Computed values

Q: What does DFT (PBEsol) give for the point defect N(C)⁰ in C1 Hf4 N3 (Pm3̄m) (32-atom cell)?
A: The density of states within about 0.4 eV of the Fermi level is 0.283 states/eV per atom.

Task: estimate the DFT (PBEsol) result for the point defect Va(C)⁰ in C1 N1 Ti2 (R3̄m) (32-atom cell).
Answer: density of states within about 0.4 eV of the Fermi level 0.320 states/eV per atom

Q: What does DFT-LDA give for L10 CoPd?
A: The volume is 12 Å³ per atom.

Experimentally, bulk MgO (rock-salt, Fm-3m) has a band gap of 7.8 eV (approximate).
Q: What does hybrid DFT (HSE06) give for a wurtzite MgO(112̄0) slab (P6₃mc) (16.5 Å film)?
A: The computed smallest direct gap is 4.718 eV.

Q: What does DFT (r2SCAN) give for the point defect Cd(In) (6-fold site) in Cu1 In5 Se8 (I4̄m2) (1 in 10)?
A: The density of states within about 0.4 eV of the Fermi level is 0.342 states/eV per atom.

Q: What does MACE-MPA-0 (machine-learned potential) give for Na3LiV4O12 (C2)?
A: The volume is 15 Å³ per atom.

Q: What does DFT (PBE) give for the point defect Va(N)⁰ (site 3 of 8) in Ge1 N8 Si5 (Pm) (42-atom cell)?
A: The mean outward shift of the defect site's first shell of neighbours is -0.088 Å and the largest shift of a host atom is 0.216 Å.

Q: What does r²SCAN+rVV10 give for the point defect Va(Si)⁰ (site 3 of 5) in Si5 Sn3 (R3m) (32-atom cell, Si-rich) (remark: doubtful: it includes the strain energy of another functional's geometry)?
A: The defect formation energy is 2.1 eV.

Q: What does PW91 give for Ge1 Pd1 Pt1 Si1 (Pmn2₁) (remark: doubtful: it includes the strain energy of another functional's geometry)?
A: The energy of formation is -0.5 eV per atom.

Q: What does DFT (r2SCAN) give for Al4 As3 Sb1 (P4̄3m)?
A: The hole mass (harmonic mean over directions) is 0.238 m_e, the shear modulus (Hill average) is 41.27 GPa, the Young's modulus (Hill average) is 103.5 GPa, the highest zone-centre vibration of the computed cell is 393.7 cm⁻¹ and the energy of mixing from AlSb and AlAs in the F-43m structure is 32.60 meV/atom.

Task: estimate the DFT (PBE) result for an Al1 Ga1 P2(112̄0) slab (P3m1) (7.8 Å film).
Answer: electron affinity 3.8 eV

Q: What does DFT (PBEsol) give for the point defect Au(Mg) (site 1 of 2) in Ag2 Li3 Mg3 (Amm2) (8.33% Au)?
A: The lattice constant a is 4.754 Å, the lattice constant b is 5.974 Å, the lattice constant c is 9.977 Å, the mean distance from the doped site to its 12 nearest neighbours is 2.869 Å and the change in volume per atom is -1.700 %.